Within HSE, LaTi2NiPd (I4mm) is found to have an incompressibility of 99 GPa.